TaNiP in P6̄2m
functional: r2SCAN
shear modulus: 94 GPa
Young's modulus: 249 GPa

Na₂CoSn₅ in I4̄2d, double counting: fixed, bands: pbesol, kelvin: 600
functional: PBEsol+DMFT at 600 K with a fixed double counting
magnetic ions' share of the states at the poorer edge of the gap by DMFT, taken as 0 if there is no gap or a wide band sets it: 0.00 %

SrFeAsO in P4/nmm
functional: r2SCAN
net magnetic moment: 0.00 μB per atom

InGa₃N₄ in Cm
functional: r2SCAN
net magnetic moment: 0.00 μB per atom